Relaxed structures from a DFT study of the ligand transfer F* + Zn(CH3)2 → CH3* + ZnF(CH3), which hands CH3 to the added Al atom (originally bonded to 5 F) on α-AlF3(01-12) with one added AlF3 unit

They can include metastable forms and reference structures, such as a clean host or a free molecule. Learned potentials proposed many of the starting structures, and made any amorphous part.

A slab (Al49C2F147H6Zn), relaxed in r2SCAN+rVV10 with the first 56 atoms held:
205
Lattice="13.872 0 0 0.5614 13.8607 0 0 0 30" pbc="T T F"
F 6.68 0.451 6
F 13.616 0.451 6.001
F 3.353 3.916 6
F 10.285 3.914 6.001
F 6.958 7.379 6.001
F 13.898 7.383 6
F 3.633 10.847 6
F 10.57 10.849 6
F 1.965 0.369 7.363
F 8.901 0.369 7.363
F 3.991 1.794 7.396
F 10.927 1.794 7.397
F 5.574 3.834 7.363
F 12.509 3.834 7.362
F 0.663 5.26 7.395
F 7.6 5.259 7.396
F 2.246 7.3 7.363
F 9.181 7.299 7.362
F 4.272 8.725 7.396
F 11.207 8.725 7.395
F 5.854 10.765 7.363
F 12.791 10.765 7.363
F 0.944 12.19 7.396
F 7.88 12.19 7.396
Al 0.153 0.141 7.579
Al 7.089 0.141 7.579
Al 3.762 3.606 7.579
Al 10.697 3.606 7.58
Al 0.434 7.072 7.579
Al 7.37 7.071 7.579
Al 4.042 10.536 7.579
Al 10.978 10.537 7.579
Al 3.605 0.18 7.966
Al 10.541 0.18 7.967
Al 0.277 3.646 7.966
Al 7.214 3.645 7.967
Al 3.886 7.111 7.966
Al 10.822 7.111 7.965
Al 0.559 10.576 7.966
Al 7.494 10.576 7.966
F 6.93 1.913 8.076
F 13.866 1.913 8.076
F 2.002 3.298 8.083
F 8.938 3.297 8.086
F 3.603 5.378 8.076
F 10.539 5.378 8.075
F 5.611 6.763 8.085
F 12.546 6.763 8.082
F 7.211 8.843 8.075
F 14.147 8.843 8.077
F 2.283 10.227 8.084
F 9.219 10.228 8.083
F 3.883 12.308 8.076
F 10.819 12.308 8.077
F 5.891 13.693 8.084
F 12.827 13.693 8.084
F 11.036 3.354 9.428
F 0.813 6.847 9.405
F 7.74 6.806 9.428
F 4.415 10.251 9.42
F 11.349 10.277 9.432
F 8.042 13.735 9.424
F 4.089 3.347 9.458
F 1.082 13.786 9.462
F 3.292 0.617 9.604
F 10.253 0.603 9.625
F 13.888 4.004 9.613
F 6.954 4.062 9.626
F 3.563 7.527 9.613
F 10.498 7.539 9.612
F 14.117 10.948 9.624
F 7.182 10.992 9.619
F 5.476 0.589 10.846
F 4.562 12.383 10.835
F 12.409 0.616 10.943
F 7.653 2.008 10.911
F 4.263 5.462 10.88
F 11.199 5.494 10.895
F 5.721 7.515 10.872
F 12.653 7.592 10.885
F 7.867 8.941 10.902
F 2.403 10.966 10.892
F 9.338 11.001 10.896
F 11.503 12.415 10.895
F 9.074 4.091 10.987
F 0.948 8.933 10.973
Al 7.224 0.274 11.145
F 0.686 2.019 11.115
F 2.122 4.051 11.085
Al 0.53 7.211 11.127
Al 7.467 7.198 11.147
Al 4.155 10.652 11.137
Al 0.284 0.251 11.225
Al 3.906 3.72 11.213
Al 10.812 3.745 11.16
Al 11.093 10.681 11.153
Al 3.761 0.253 11.304
Al 4.006 7.185 11.345
Al 10.94 7.229 11.346
Al 10.69 0.286 11.37
Al 7.358 3.734 11.387
Al 0.37 3.775 11.354
F 13.936 5.54 11.421
Al 0.687 10.663 11.376
Al 7.625 10.672 11.36
F 12.508 3.37 11.512
F 3.513 2.001 11.641
F 10.402 2.047 11.632
F 5.636 3.348 11.554
F 7.079 5.499 11.627
F 2.246 6.856 11.592
F 9.186 6.889 11.611
F 3.766 8.954 11.613
F 10.675 8.989 11.617
F 5.87 10.346 11.619
F 12.803 10.335 11.634
F 7.379 12.437 11.62
F 14.302 12.397 11.572
F 2.586 13.763 11.588
F 9.496 13.799 11.62
F 6.891 0.734 12.89
F 3.849 4.182 12.945
F 10.694 4.211 12.942
F 14.091 7.477 12.923
F 7.137 7.649 12.889
F 3.844 11.121 12.882
F 10.795 11.155 12.896
F 13.886 0.462 12.983
F 4.788 13.745 12.991
F 11.076 0.008 13.088
F 7.687 3.485 13.132
F 0.373 3.946 13.114
F 4.395 6.919 13.059
F 11.318 6.97 13.065
F 1.067 10.434 13.117
F 8 10.397 13.087
F 2.192 0.621 14.245
F 4.319 2.035 14.302
F 2.332 7.473 14.338
F 9.059 0.626 14.395
F 11.241 2.17 14.376
F 9.274 7.592 14.376
F 4.498 9.034 14.393
F 11.453 9.099 14.412
F 5.98 10.996 14.445
F 8.132 12.531 14.422
Al 7.322 0.406 14.536
F 2.219 3.419 14.476
F 7.838 5.603 14.498
Al 7.534 7.336 14.543
Al 4.241 10.768 14.53
F 12.938 11.038 14.495
Al 10.921 3.882 14.631
Al 0.608 7.301 14.6
Al 11.186 10.839 14.553
Al 3.915 0.332 14.727
Al 0.437 0.394 14.737
F 13.927 2.129 14.656
Al 3.974 3.776 14.704
F 5.725 4.044 14.664
F 1.265 12.499 14.652
Al 10.84 0.423 14.914
Al 0.531 3.798 14.903
Al 4.097 7.27 14.884
Al 11.02 7.365 14.891
Al 7.755 10.779 14.929
Al 7.487 3.842 15.013
F 0.871 5.581 15.034
Al 0.828 10.764 14.974
F 5.668 0.071 15.121
F 9.295 3.519 15.112
F 12.623 4.122 15.146
F 3.746 5.496 15.099
F 10.693 5.57 15.092
F 5.901 7.007 15.112
F 12.815 7.037 15.099
F 0.521 8.952 15.131
F 2.634 10.452 15.149
F 9.554 10.496 15.111
F 4.129 12.453 15.105
F 12.606 0.087 15.17
F 7.198 2.022 15.197
F 7.424 8.981 15.157
F 11.053 12.482 15.157
F 1.058 0.831 16.408
F 3.496 0.836 16.382
F 3.585 3.254 16.411
F 3.739 7.722 16.445
F 10.494 0.925 16.462
F 10.725 7.771 16.476
F 7.466 11.216 16.504
F 1.041 3.363 16.574
F 7.351 4.239 16.62
F 0.502 10.999 16.598
Al 2.3 2.065 16.995
H 2.999 12.281 17.421
H 12.233 12.651 17.737
C 2.666 12.352 18.461
Zn 0.745 12.48 18.536
F 2.33 2.049 18.621
C 12.716 12.671 18.718
H 3.177 13.199 18.924
H 3 11.443 18.97
H 12.409 13.595 19.211
H 12.31 11.835 19.297

A slab (Al49C2F147H6Zn), relaxed in r2SCAN+rVV10 with the first 56 atoms held:
205
Lattice="13.872 0 0 0.5614 13.8607 0 0 0 30" pbc="T T F"
F 6.68 0.451 6
F 13.616 0.451 6.001
F 3.353 3.916 6
F 10.285 3.914 6.001
F 6.958 7.379 6.001
F 13.898 7.383 6
F 3.633 10.847 6
F 10.57 10.849 6
F 1.965 0.369 7.363
F 8.901 0.369 7.363
F 3.991 1.794 7.396
F 10.927 1.794 7.397
F 5.574 3.834 7.363
F 12.509 3.834 7.362
F 0.663 5.26 7.395
F 7.6 5.259 7.396
F 2.246 7.3 7.363
F 9.181 7.299 7.362
F 4.272 8.725 7.396
F 11.207 8.725 7.395
F 5.854 10.765 7.363
F 12.791 10.765 7.363
F 0.944 12.19 7.396
F 7.88 12.19 7.396
Al 0.153 0.141 7.579
Al 7.089 0.141 7.579
Al 3.762 3.606 7.579
Al 10.697 3.606 7.58
Al 0.434 7.072 7.579
Al 7.37 7.071 7.579
Al 4.042 10.536 7.579
Al 10.978 10.537 7.579
Al 3.605 0.18 7.966
Al 10.541 0.18 7.967
Al 0.277 3.646 7.966
Al 7.214 3.645 7.967
Al 3.886 7.111 7.966
Al 10.822 7.111 7.965
Al 0.559 10.576 7.966
Al 7.494 10.576 7.966
F 6.93 1.913 8.076
F 13.866 1.913 8.076
F 2.002 3.298 8.083
F 8.938 3.297 8.086
F 3.603 5.378 8.076
F 10.539 5.378 8.075
F 5.611 6.763 8.085
F 12.546 6.763 8.082
F 7.211 8.843 8.075
F 14.147 8.843 8.077
F 2.283 10.227 8.084
F 9.219 10.228 8.083
F 3.883 12.308 8.076
F 10.819 12.308 8.077
F 5.891 13.693 8.084
F 12.827 13.693 8.084
F 11.037 3.353 9.427
F 0.812 6.846 9.405
F 7.744 6.802 9.426
F 4.395 10.264 9.449
F 11.347 10.277 9.427
F 8.045 13.733 9.423
F 4.092 3.342 9.452
F 1.08 13.786 9.46
F 3.286 0.612 9.602
F 10.247 0.606 9.623
F 13.881 4.013 9.611
F 6.951 4.063 9.625
F 3.562 7.525 9.612
F 10.496 7.541 9.61
F 7.196 10.994 9.619
F 14.141 10.955 9.626
F 5.474 0.586 10.834
F 12.403 0.622 10.936
F 7.65 2.007 10.909
F 4.264 5.456 10.871
F 11.199 5.494 10.891
F 5.725 7.509 10.866
F 12.652 7.592 10.886
F 7.888 8.936 10.898
F 9.347 11.01 10.904
F 4.561 12.376 10.864
F 11.5 12.419 10.893
F 9.072 4.091 10.985
F 0.951 8.936 10.971
F 2.409 10.968 10.983
Al 7.219 0.27 11.141
F 0.681 2.023 11.102
F 2.12 4.053 11.074
Al 0.533 7.215 11.128
Al 7.47 7.197 11.144
Al 11.094 10.681 11.147
Al 0.279 0.254 11.22
Al 3.903 3.717 11.205
Al 10.81 3.746 11.156
Al 4.169 10.644 11.202
Al 3.756 0.249 11.296
Al 0.368 3.778 11.348
Al 4.008 7.179 11.339
Al 10.939 7.23 11.342
Al 10.687 0.29 11.366
Al 7.356 3.733 11.384
F 13.937 5.543 11.43
Al 0.681 10.666 11.383
Al 7.636 10.668 11.36
F 12.506 3.375 11.515
F 3.509 2.002 11.63
F 10.4 2.051 11.633
F 5.634 3.348 11.556
F 7.081 5.498 11.628
F 2.246 6.85 11.591
F 9.187 6.883 11.612
F 3.772 8.934 11.627
F 10.671 8.989 11.617
F 5.899 10.319 11.61
F 12.795 10.329 11.604
F 7.382 12.434 11.624
F 14.287 12.404 11.573
F 2.578 13.769 11.588
F 9.493 13.803 11.621
F 6.885 0.734 12.886
F 3.836 4.176 12.937
F 10.688 4.212 12.941
F 14.092 7.491 12.924
F 7.135 7.653 12.886
F 10.84 11.157 12.904
F 13.872 0.484 12.976
F 4.404 6.885 13.049
F 3.952 11.063 12.956
F 4.794 13.77 12.975
F 11.071 0.019 13.086
F 7.687 3.479 13.13
F 0.38 3.936 13.111
F 11.316 6.96 13.059
F 0.939 10.428 13.132
F 8.041 10.395 13.085
F 2.178 0.659 14.229
F 4.326 2.039 14.299
F 2.336 7.48 14.325
F 9.053 0.657 14.392
F 11.237 2.176 14.396
F 9.275 7.597 14.374
F 4.56 8.985 14.391
F 11.46 9.096 14.379
F 6.035 11.029 14.422
F 8.162 12.54 14.432
Al 7.317 0.411 14.529
F 2.216 3.41 14.482
F 7.848 5.602 14.483
Al 7.534 7.335 14.537
Al 10.917 3.891 14.629
Al 0.612 7.309 14.599
Al 11.185 10.833 14.566
F 1.244 12.506 14.628
Al 3.902 0.339 14.697
Al 0.428 0.398 14.726
F 13.911 2.133 14.673
Al 3.973 3.774 14.692
F 5.723 4.051 14.656
Al 4.307 10.728 14.691
F 12.929 11.024 14.713
Al 10.829 0.426 14.908
Al 0.528 3.802 14.899
Al 4.107 7.255 14.858
Al 11.023 7.367 14.875
Al 7.772 10.781 14.919
Al 7.485 3.846 15.004
F 0.876 5.584 15.03
F 2.602 10.388 14.956
Al 0.85 10.759 14.996
F 4.07 12.489 15.039
F 5.661 0.06 15.112
F 9.291 3.521 15.115
F 12.62 4.135 15.138
F 3.738 5.487 15.088
F 10.685 5.576 15.096
F 5.911 6.979 15.123
F 12.814 7.029 15.087
F 9.566 10.477 15.127
F 11.023 12.49 15.138
F 12.595 0.088 15.167
F 7.183 2.025 15.201
F 0.51 8.94 15.187
F 7.424 8.98 15.16
F 1.064 0.82 16.403
F 3.494 0.823 16.371
F 3.59 3.248 16.405
F 3.718 7.666 16.434
F 10.489 0.89 16.473
F 10.745 7.798 16.459
F 7.51 11.223 16.507
F 1.039 3.366 16.575
F 7.341 4.242 16.612
H 4.025 9.754 16.564
H 5.149 11.267 16.613
F 0.814 11.019 16.654
Al 2.298 2.066 16.973
C 4.456 10.59 17.13
H 5.14 10.062 17.8
Zn 3.074 11.58 18.09
F 2.355 2.03 18.601
H 1.055 12.946 18.64
C 1.936 12.631 19.201
H 2.439 13.516 19.591
H 1.595 12.032 20.049

A slab (Al49C2F147H6Zn), relaxed in r2SCAN+rVV10 with the first 56 atoms held:
205
Lattice="13.872 0 0 0.5614 13.8607 0 0 0 30" pbc="T T F"
F 6.68 0.451 6
F 13.616 0.451 6.001
F 3.353 3.916 6
F 10.285 3.914 6.001
F 6.958 7.379 6.001
F 13.898 7.383 6
F 3.633 10.847 6
F 10.57 10.849 6
F 1.965 0.369 7.363
F 8.901 0.369 7.363
F 3.991 1.794 7.396
F 10.927 1.794 7.397
F 5.574 3.834 7.363
F 12.509 3.834 7.362
F 0.663 5.26 7.395
F 7.6 5.259 7.396
F 2.246 7.3 7.363
F 9.181 7.299 7.362
F 4.272 8.725 7.396
F 11.207 8.725 7.395
F 5.854 10.765 7.363
F 12.791 10.765 7.363
F 0.944 12.19 7.396
F 7.88 12.19 7.396
Al 0.153 0.141 7.579
Al 7.089 0.141 7.579
Al 3.762 3.606 7.579
Al 10.697 3.606 7.58
Al 0.434 7.072 7.579
Al 7.37 7.071 7.579
Al 4.042 10.536 7.579
Al 10.978 10.537 7.579
Al 3.605 0.18 7.966
Al 10.541 0.18 7.967
Al 0.277 3.646 7.966
Al 7.214 3.645 7.967
Al 3.886 7.111 7.966
Al 10.822 7.111 7.965
Al 0.559 10.576 7.966
Al 7.494 10.576 7.966
F 6.93 1.913 8.076
F 13.866 1.913 8.076
F 2.002 3.298 8.083
F 8.938 3.297 8.086
F 3.603 5.378 8.076
F 10.539 5.378 8.075
F 5.611 6.763 8.085
F 12.546 6.763 8.082
F 7.211 8.843 8.075
F 14.147 8.843 8.077
F 2.283 10.227 8.084
F 9.219 10.228 8.083
F 3.883 12.308 8.076
F 10.819 12.308 8.077
F 5.891 13.693 8.084
F 12.827 13.693 8.084
F 11.036 3.353 9.427
F 0.812 6.846 9.405
F 7.744 6.802 9.426
F 4.395 10.264 9.449
F 11.347 10.277 9.427
F 8.045 13.733 9.422
F 4.091 3.342 9.452
F 1.08 13.786 9.46
F 3.286 0.612 9.602
F 10.248 0.605 9.623
F 13.883 4.013 9.611
F 6.952 4.063 9.625
F 3.561 7.525 9.612
F 10.496 7.541 9.611
F 7.196 10.995 9.619
F 14.142 10.955 9.626
F 5.475 0.586 10.835
F 12.403 0.621 10.935
F 7.65 2.007 10.909
F 4.264 5.456 10.871
F 11.199 5.494 10.891
F 5.725 7.509 10.866
F 12.652 7.592 10.886
F 7.888 8.937 10.897
F 9.348 11.01 10.905
F 4.561 12.376 10.864
F 11.5 12.418 10.894
F 9.072 4.091 10.986
F 0.951 8.935 10.972
F 2.409 10.967 10.982
Al 7.219 0.271 11.141
F 0.682 2.023 11.103
F 2.121 4.053 11.077
Al 0.533 7.215 11.128
Al 7.47 7.197 11.144
Al 11.094 10.681 11.147
Al 0.279 0.254 11.22
Al 3.904 3.717 11.206
Al 10.811 3.746 11.157
Al 4.169 10.644 11.202
Al 3.756 0.249 11.296
Al 0.369 3.778 11.35
Al 4.008 7.178 11.339
Al 10.939 7.229 11.342
Al 10.687 0.289 11.365
Al 7.356 3.733 11.385
F 13.937 5.543 11.43
Al 0.681 10.665 11.383
Al 7.636 10.668 11.36
F 12.506 3.373 11.513
F 3.51 2.001 11.63
F 10.401 2.05 11.632
F 5.634 3.348 11.555
F 7.08 5.498 11.629
F 2.246 6.85 11.591
F 9.187 6.883 11.613
F 3.772 8.934 11.627
F 10.671 8.989 11.617
F 5.9 10.319 11.61
F 12.795 10.328 11.604
F 7.382 12.434 11.624
F 14.288 12.404 11.573
F 2.578 13.769 11.588
F 9.493 13.803 11.621
F 6.885 0.736 12.886
F 3.84 4.176 12.938
F 10.691 4.211 12.94
F 14.092 7.489 12.925
F 7.135 7.653 12.886
F 10.841 11.155 12.905
F 13.872 0.483 12.976
F 4.404 6.885 13.049
F 3.952 11.062 12.955
F 4.795 13.77 12.975
F 11.072 0.017 13.086
F 7.686 3.479 13.131
F 0.378 3.936 13.112
F 11.317 6.961 13.06
F 0.938 10.428 13.133
F 8.041 10.396 13.085
F 2.179 0.658 14.229
F 4.326 2.039 14.299
F 2.336 7.48 14.325
F 9.054 0.657 14.391
F 11.239 2.174 14.394
F 9.274 7.598 14.374
F 4.561 8.985 14.39
F 11.459 9.095 14.385
F 6.034 11.029 14.419
F 8.163 12.541 14.431
Al 7.318 0.412 14.53
F 2.217 3.412 14.481
F 7.848 5.603 14.482
Al 7.534 7.336 14.537
Al 10.918 3.889 14.629
Al 0.612 7.308 14.6
Al 11.185 10.832 14.568
F 1.244 12.505 14.628
Al 3.903 0.338 14.696
Al 0.429 0.397 14.725
F 13.913 2.133 14.673
Al 3.974 3.774 14.694
F 5.725 4.051 14.659
Al 4.307 10.727 14.691
F 12.929 11.023 14.715
Al 10.83 0.425 14.907
Al 0.529 3.801 14.901
Al 4.107 7.255 14.858
Al 11.022 7.365 14.878
Al 7.771 10.782 14.919
Al 7.487 3.847 15.006
F 0.876 5.583 15.031
F 2.602 10.387 14.955
Al 0.851 10.759 14.996
F 4.07 12.489 15.038
F 5.661 0.06 15.111
F 9.293 3.519 15.113
F 12.621 4.134 15.14
F 3.739 5.487 15.089
F 10.685 5.573 15.093
F 5.911 6.979 15.123
F 12.813 7.027 15.088
F 9.564 10.478 15.128
F 11.023 12.49 15.138
F 12.596 0.086 15.166
F 7.185 2.026 15.203
F 0.51 8.939 15.187
F 7.423 8.981 15.159
F 1.064 0.818 16.402
F 3.495 0.822 16.371
F 3.59 3.246 16.406
F 3.719 7.665 16.434
F 10.491 0.891 16.472
F 10.733 7.781 16.464
F 7.504 11.226 16.505
F 1.04 3.364 16.576
F 7.356 4.257 16.611
H 4.028 9.748 16.564
H 5.149 11.263 16.607
F 0.817 11.018 16.656
Al 2.298 2.064 16.975
C 4.458 10.587 17.127
H 5.144 10.063 17.798
Zn 3.076 11.577 18.087
F 2.354 2.025 18.602
H 1.088 12.993 18.627
C 1.94 12.627 19.201
H 2.46 13.48 19.639
H 1.552 12.009 20.014

A slab (Al49CF146H3), relaxed in r2SCAN+rVV10 with the first 56 atoms held:
199
Lattice="13.872 0 0 0.5614 13.8607 0 0 0 30" pbc="T T F"
F 6.68 0.451 6
F 13.616 0.451 6.001
F 3.353 3.916 6
F 10.285 3.914 6.001
F 6.958 7.379 6.001
F 13.898 7.383 6
F 3.633 10.847 6
F 10.57 10.849 6
F 1.965 0.369 7.363
F 8.901 0.369 7.363
F 3.991 1.794 7.396
F 10.927 1.794 7.397
F 5.574 3.834 7.363
F 12.509 3.834 7.362
F 0.663 5.26 7.395
F 7.6 5.259 7.396
F 2.246 7.3 7.363
F 9.181 7.299 7.362
F 4.272 8.725 7.396
F 11.207 8.725 7.395
F 5.854 10.765 7.363
F 12.791 10.765 7.363
F 0.944 12.19 7.396
F 7.88 12.19 7.396
Al 0.153 0.141 7.579
Al 7.089 0.141 7.579
Al 3.762 3.606 7.579
Al 10.697 3.606 7.58
Al 0.434 7.072 7.579
Al 7.37 7.071 7.579
Al 4.042 10.536 7.579
Al 10.978 10.537 7.579
Al 3.605 0.18 7.966
Al 10.541 0.18 7.967
Al 0.277 3.646 7.966
Al 7.214 3.645 7.967
Al 3.886 7.111 7.966
Al 10.822 7.111 7.965
Al 0.559 10.576 7.966
Al 7.494 10.576 7.966
F 6.93 1.913 8.076
F 13.866 1.913 8.076
F 2.002 3.298 8.083
F 8.938 3.297 8.086
F 3.603 5.378 8.076
F 10.539 5.378 8.075
F 5.611 6.763 8.085
F 12.546 6.763 8.082
F 7.211 8.843 8.075
F 14.147 8.843 8.077
F 2.283 10.227 8.084
F 9.219 10.228 8.083
F 3.883 12.308 8.076
F 10.819 12.308 8.077
F 5.891 13.693 8.084
F 12.827 13.693 8.084
F 11.034 3.353 9.427
F 0.812 6.846 9.406
F 7.741 6.805 9.427
F 4.417 10.25 9.418
F 11.349 10.275 9.431
F 8.043 13.734 9.424
F 4.088 3.347 9.458
F 1.081 13.785 9.462
F 3.294 0.618 9.604
F 10.252 0.603 9.624
F 13.891 4.011 9.613
F 6.956 4.063 9.626
F 3.562 7.528 9.613
F 10.498 7.538 9.612
F 14.118 10.949 9.625
F 7.182 10.993 9.619
F 5.478 0.588 10.847
F 4.564 12.383 10.831
F 12.408 0.614 10.942
F 7.656 2.008 10.911
F 4.264 5.462 10.88
F 11.199 5.493 10.895
F 5.721 7.515 10.871
F 12.652 7.59 10.886
F 7.867 8.941 10.902
F 2.403 10.965 10.891
F 9.338 10.999 10.894
F 11.502 12.414 10.893
F 9.075 4.091 10.99
F 0.947 8.934 10.968
Al 7.225 0.273 11.143
F 0.688 2.021 11.102
F 2.124 4.052 11.092
Al 0.531 7.212 11.129
Al 7.467 7.197 11.146
Al 4.155 10.653 11.133
Al 11.093 10.68 11.15
Al 0.285 0.252 11.226
Al 3.907 3.72 11.215
Al 10.813 3.743 11.158
Al 3.762 0.253 11.305
Al 4.006 7.185 11.344
Al 10.94 7.227 11.345
Al 10.692 0.285 11.369
Al 7.359 3.733 11.387
Al 0.371 3.775 11.354
F 13.939 5.541 11.429
Al 0.688 10.662 11.381
Al 7.625 10.672 11.359
F 12.508 3.368 11.505
F 3.515 2.001 11.642
F 10.403 2.046 11.633
F 5.638 3.346 11.551
F 7.08 5.498 11.627
F 2.246 6.859 11.594
F 9.186 6.889 11.611
F 3.768 8.955 11.612
F 10.675 8.987 11.617
F 5.871 10.346 11.619
F 12.802 10.336 11.633
F 7.381 12.436 11.621
F 14.304 12.398 11.578
F 2.587 13.763 11.586
F 9.497 13.798 11.62
F 6.897 0.733 12.889
F 3.86 4.184 12.945
F 10.697 4.206 12.942
F 14.092 7.487 12.926
F 7.137 7.648 12.887
F 3.844 11.125 12.876
F 10.791 11.155 12.893
F 13.888 0.481 12.978
F 4.792 13.74 12.99
F 11.072 0.007 13.09
F 7.687 3.486 13.134
F 0.363 3.935 13.114
F 4.395 6.921 13.058
F 11.318 6.966 13.064
F 1.063 10.421 13.119
F 8.002 10.396 13.087
F 2.199 0.625 14.235
F 4.326 2.034 14.297
F 2.334 7.482 14.344
F 9.062 0.623 14.41
F 11.238 2.165 14.391
F 9.274 7.59 14.373
F 4.503 9.034 14.392
F 11.445 9.095 14.405
F 5.981 10.996 14.439
F 8.136 12.528 14.428
Al 7.323 0.405 14.534
F 2.22 3.43 14.465
F 7.839 5.601 14.508
Al 7.534 7.334 14.54
Al 4.241 10.769 14.52
Al 11.185 10.835 14.546
F 12.935 11.029 14.497
Al 10.924 3.881 14.631
Al 0.608 7.312 14.603
F 1.275 12.5 14.601
Al 3.913 0.336 14.725
Al 0.446 0.392 14.737
F 13.927 2.126 14.668
Al 3.972 3.773 14.706
F 5.726 4.046 14.671
Al 10.848 0.414 14.916
Al 0.536 3.795 14.905
Al 4.097 7.27 14.881
Al 11.019 7.363 14.887
Al 7.754 10.777 14.927
Al 7.486 3.84 15.015
F 0.866 5.587 15.025
Al 0.83 10.779 14.988
F 5.671 0.067 15.118
F 9.296 3.52 15.115
F 12.622 4.122 15.147
F 3.747 5.499 15.097
F 10.692 5.569 15.092
F 5.902 7.006 15.111
F 12.813 7.045 15.101
F 2.641 10.452 15.147
F 9.554 10.495 15.116
F 4.132 12.449 15.113
F 12.61 0.076 15.161
F 7.199 2.019 15.199
F 0.523 8.959 15.154
F 7.426 8.978 15.157
F 11.054 12.474 15.16
F 1.066 0.805 16.403
F 3.508 0.822 16.382
F 3.593 3.253 16.405
F 3.754 7.72 16.449
F 10.511 0.892 16.477
F 10.721 7.77 16.473
F 7.453 11.208 16.506
F 1.037 3.372 16.572
F 7.352 4.224 16.627
F 0.532 11.07 16.597
Al 2.304 2.055 17.066
C 2.362 1.994 18.976
H 2.191 0.981 19.347
H 3.334 2.318 19.354
H 1.607 2.637 19.432
